Computed values

Formula	Space group	Case	Theory	Remark	Result
CaLaPd4Ga2	P-6m2	(11-20) facet, 4.4 Å thick film	HSE06	-	DOS near EF (about ±0.2 eV) 0.476 states/eV per atom
Sr3SeTe2	P-3m1	neutral V_Se, 24 atoms per supercell	HSE06	-	calculated maximum bandgap in the neighbourhood of the Fermi energy 1.485 eV; calculated occupied-unoccupied gap 0.701 eV
Pb2SeTe	Pmmn	neutral Pb-on-Te antisite, 32-atom cell	SCAN	doubtful	total spin magnetic moment of the cell 0.255 μB; maximum atom-resolved spin moment 0.081 μB
monoclinic AlNbO4	-	-	SevenNet-0+D3(BJ) (machine-learned potential)	-	volume per atom 12 Å^3/atom
CsRbTeF6	P3	neutral Li interstitial, 27-atom cell, from the pure elements	r²SCAN+D4	-	ΔEf -1.1 eV
PbFCl-type PbFI	-	atomically thin sheet, layer number N = 1	rev-vdW-DF2	-	ionisation energy 6.7 eV
BaYbLuNiO5	Imm2	-	r2SCAN	4f moments left out	maximum atom-resolved spin moment 1.641 μB; mixing energy relative to BaYb2NiO5 and BaLu2NiO5 in the Immm structure -0.043 meV/atom
Ca2LaInSe3S	Pm	-	r²SCAN0	-	volume per atom 28 Å^3/atom